DFT results

crystal & symmetry & case & theory & surface energy per unit area [J m-2] \\
\hline
HfTcSi₂ & Pbam & (010) slab & r²SCAN & 2.1 \\
Ba₂Pt₃Ag₆Cd₈ & R3̄m & (0001) slab & r²SCAN & 0.8 \\